{"formula": "Rh4Ru (10-11) surface", "sg": "R-3m", "case": "t_film = 4.6 Å", "xc": "DFT (PBEsol)", "surface energy [J/m2]": 2.9}
{"formula": "Cd2ZnS3", "sg": "P63mc", "case": "(10-10) surface, 10.4 Å film", "xc": "HSE12", "calculated smallest direct gap [eV]": 2.913}
{"formula": "Y4IrTe3", "sg": "Cmmm", "case": "Lu substituting for Y (next to 2 Ir and 4 Te), 1 in 16", "xc": "HSEsol", "remark": "doubtful: the cells may differ in a second way, such as a distortion that only some of them made, so their differences needn't come from the stated change", "density of states within about 0.4 eV of the Fermi level [states/eV per atom]": 0.420}
{"formula": "In2Te3 (10-11) surface", "sg": "R-3c", "case": "t_film = 9.2 Å", "xc": "DFT (PBEsol)", "ionization energy [eV]": 5.3}
{"formula": "Ta3Hf2Ge4", "sg": "P21/c", "case": "Zn_{Ge} defect (next to 1 Ge, 4 Hf and 4 Ta), on 1 of 16 sublattice sites", "xc": "DFT (PBEsol)", "substitution energy [eV]": 0.4}
{"formula": "AgNCO", "sg": "R-3", "case": "Co_{Ag} defect, on 1 of 6 sublattice sites", "xc": "DFT (PBEsol)", "calculated gap between filled and empty levels [eV]": 0.462}
{"formula": "SnY2CaN", "sg": "P4/mmm", "case": "neutral Ca_{Y} defect, 30-atom host supercell", "xc": "HISS", "density of states within about 0.4 eV of the Fermi level [states/eV per atom]": 0.304}
{"formula": "Ni2Cr (001) surface", "sg": "I4/mmm", "case": "t_film = 5.3 Å", "xc": "HISS", "density of states within about 0.2 eV of the Fermi level [states/eV per atom]": 0.703}
{"formula": "Al5PtMg", "sg": "P4/mmm", "xc": "r2SCAN+SOC", "density of states within about 0.4 eV of the Fermi level [states/eV per atom]": 0.312}
{"formula": "CdBeSe2", "sg": "I-42d", "case": "Mg_{Be} defect, on 1 of 8 sublattice sites", "xc": "MVS", "calculated widest gap near the Fermi level [eV]": 2.992, "calculated gap between filled and empty levels [eV]": 2.992}
{"formula": "B3P2Sb", "sg": "P3m1", "case": "neutral Va_{P} defect (site 4 of 4), 48-atom host supercell", "xc": "HSE06 hybrid DFT", "net spin moment of the cell [μB]": 1}
{"formula": "AuSb2S2", "sg": "P-1", "case": "Cd_{Au} defect, on 1 of 6 sublattice sites", "xc": "HSE12s", "density of states within about 0.4 eV of the Fermi level [states/eV per atom]": 0.188}
{"formula": "SnZr2HfS8", "sg": "P3m1", "case": "Sb_{S} defect (site 1 of 8), on 1 of 24 sublattice sites", "xc": "mTASK", "remark": "doubtful: the moment doesn't fit the electron count, so bands are partly filled on this k-mesh", "net spin moment of the cell [μB]": 0.753, "largest spin moment on one atom [μB]": 0.179}
{"formula": "In3Ag3Mg", "case": "(0001) thin film, ~11 Å thick, indexed on the ordered crystal's axes, outermost In replaced by Sn", "xc": "r2SCAN meta-GGA", "work function [eV]": 4.6}
{"formula": "Ti5Se4 (110) surface", "sg": "I4/m", "case": "t_film = 20.3 Å", "xc": "HSE06 hybrid DFT", "density of states within about 0.2 eV of the Fermi level [states/eV per atom]": 0.469}
{"formula": "Ag2TeI4 (100) surface", "sg": "I4/m", "case": "t_film = 12.0 Å", "xc": "r2SCAN+rVV10", "electron affinity [eV]": 5.1}
{"formula": "La3FeGa3Ge2", "sg": "P-62m", "case": "(10-10) surface, 6.2 Å film", "xc": "N12", "density of states within about 0.2 eV of the Fermi level [states/eV per atom]": 1.162}
{"formula": "Ga2AlNP2", "sg": "I-4m2", "case": "(100) surface, 7.3 Å film", "xc": "r2SCAN meta-GGA", "ionization energy [eV]": 5.4}
{"formula": "TlScK2Cl6", "sg": "R3", "case": "Sr_{K} defect (site 1 of 2), on 1 of 8 sublattice sites", "xc": "r2SCAN meta-GGA", "lattice constant a [Å]": 7.473, "lattice constant c [Å]": 19.64, "mean distance from the doped site to its 6 nearest neighbours [Å]": 2.918, "change in volume per atom [%]": 0.083}
{"formula": "Ca2GaAl2", "sg": "C2/m", "case": "Li substituting for Ga, 1 in 6", "xc": "AM05", "density of states within about 0.4 eV of the Fermi level [states/eV per atom]": 0.533}
{"formula": "In3NiRh2Y3", "sg": "P31m", "case": "Sc_{Y} defect, on 1 of 9 sublattice sites", "xc": "rev-vdW-DF2", "density of states within about 0.4 eV of the Fermi level [states/eV per atom]": 0.655}
{"formula": "high-pressure clinoenstatite (MgSiO3)", "sg": "C2/c", "xc": "r2SCAN+rVV10", "calculated widest gap near the Fermi level [eV]": 5.529, "calculated gap between filled and empty levels [eV]": 5.529, "measured": "MgSiO3 (enstatite, Pbca): band gap 8.8 eV (300 K, normal-incidence specular reflectance)"}
{"formula": "BaP3", "sg": "C2/m", "case": "Sb_{P} defect (3-fold site), on 1 of 24 sublattice sites", "xc": "HSE06 hybrid DFT", "remark": "doubtful: it includes the strain energy of another functional's geometry", "substitution energy [eV]": 0.7}
{"formula": "Nb2SC MAX phase (11-20) surface", "case": "t_film = 4.9 Å", "xc": "r2SCAN meta-GGA", "density of states within about 0.2 eV of the Fermi level [states/eV per atom]": 0.493}
{"formula": "Ta2Si", "sg": "Pnma", "xc": "r2SCAN meta-GGA", "energy of formation [eV/atom]": -0.6, "measured": "Ta2Si (I4/mcm): formation enthalpy -30 kcal/mol (298 K)"}
{"formula": "Sn2Sr3O7", "sg": "Cmcm", "case": "Ca_{Sr} defect (8-fold site), on 1 of 6 sublattice sites", "xc": "MACE-MPA-0+D3(BJ) (machine-learned potential)", "substitution energy [eV]": 0.0}
{"formula": "MoZrSi (100) surface", "sg": "Pnma", "case": "t_film = 13.9 Å", "xc": "DFT (PBEsol)", "density of states within about 0.2 eV of the Fermi level [states/eV per atom]": 0.599}
{"formula": "FeNbB4", "sg": "P6/mmm", "case": "neutral Va_{Fe} defect, relative to the pure elements, supercell of 24 atoms", "xc": "HSE06 hybrid DFT", "remark": "doubtful: it includes the strain energy of another functional's geometry", "defect formation energy [eV]": -1.1}
{"formula": "awaruite (Ni3Fe)", "xc": "r2SCAN meta-GGA", "remark": "doubtful: the cell and its end members may not have kept one structure", "energy of mixing from Ni and Fe in the Fm-3m structure [meV/atom]": -314.8}
{"formula": "AlBa", "sg": "R-3m", "case": "Si_{Al} defect, on 1 of 14 sublattice sites", "xc": "HSE06 hybrid DFT", "substitution energy [eV]": -0.4}
{"formula": "Na2CdSnBr6", "sg": "R3", "case": "Bi substituting for Sn, 1 in 4", "xc": "r2SCAN meta-GGA", "lattice constant a [Å]": 7.320, "lattice constant c [Å]": 20.09, "mean distance from the doped site to its 6 nearest neighbours [Å]": 2.934, "change in volume per atom [%]": 0.933}
{"formula": "cubic double perovskite TaAlSr2O6", "case": "Sb_{Al} defect, on 1 of 4 sublattice sites", "xc": "HSE06 hybrid DFT", "calculated widest gap near the Fermi level [eV]": 2.783, "calculated gap between filled and empty levels [eV]": 2.783}